Calculated properties

Calculations on isolated Nb(ads) at step B (triangular microfacet) of Ir(111) with transition-state theory on PBEsol with r²SCAN+rVV10's prefactor (remark: the same calculation in r2SCAN+rVV10 missed its lab check on barriers) yield a rate per path of hopping on the terrace (25 °C) of 21000 s⁻¹, a rate per path of hopping on the terrace (100 °C) of 910000 s⁻¹, a rate per path of hopping on the terrace (250 °C) of 6.8e+07 s⁻¹ and a rate per path of hopping on the terrace (400 °C) of 7.4e+08 s⁻¹.

With transition-state theory on PBEsol with r²SCAN+rVV10's prefactor, we obtain for an isolated Bi adatom at the A-type step (square microfacet) of Cu(111) (remark: the same calculation in r2SCAN+rVV10 missed its lab check on barriers; only a scale, as the barrier is under 3 kT) a rate per path of hopping on the terrace (25 °C) of 2.1e+11 s⁻¹, a rate per path of hopping on the terrace (100 °C) of 2.9e+11 s⁻¹, a rate per path of hopping on the terrace (250 °C) of 4.2e+11 s⁻¹ and a rate per path of hopping on the terrace (400 °C) of 5.2e+11 s⁻¹.

Calculations on an isolated Pt adatom at the A-type step (square microfacet) of Ni(111) with transition-state theory on r²SCAN+rVV10 with RPBE's prefactor (remark: this method missed its lab check on barriers) yield a rate per path of hopping on the terrace (25 °C) of 9.6e+09 s⁻¹ and a rate per path of hopping on the terrace (100 °C) of 2.6e+10 s⁻¹.

With transition-state theory on RPBE with PBEsol's prefactor, we obtain for an isolated Zr adatom at the A-type step (square microfacet) of Ru(0001) (remark: the same calculation in r2SCAN+rVV10 missed its lab check on barriers) a rate per path of hopping on the terrace (25 °C) of 1.7e+07 s⁻¹, a rate per path of hopping on the terrace (100 °C) of 1.8e+08 s⁻¹, a rate per path of hopping on the terrace (250 °C) of 2.7e+09 s⁻¹ and a rate per path of hopping on the terrace (400 °C) of 1.2e+10 s⁻¹.